RaLi3P2 (C2/m)
functional: r²SCAN with spin–orbit coupling
spin-splitting energy ΔE (VB): 0.00 meV
linear-in-k valence-band spin-splitting parameter: 0.00 eV Å
spin splitting ΔCB: 0.00 meV
linear spin-splitting coefficient of the conduction band: 0.00 eV Å

Pd2RhMo (P4mm)
functional: DFT-r2SCAN
optical absorption per unit volume of a small spherical particle in water between 400 and 700 nm: 8.6 μm²/μm³
optical absorption per unit volume of a small spherical particle in water between 700 and 1350 nm: 2.9 μm²/μm³

ZrAuInGa (Pmmm)
functional: DFT-r2SCAN
Im ε_inter at ħω = 0.5 eV: 29
Im ε_inter at ħω = 0.75 eV: 28
Im ε_inter at ħω = 1 eV: 26
Im ε_inter at ħω = 1.25 eV: 23
Im ε_inter at ħω = 1.5 eV: 21
Im ε_inter at ħω = 2 eV: 24

Ag2SrBa8 (C2/m)
functional: DFT-r2SCAN
volume: 56.1 Å3/atom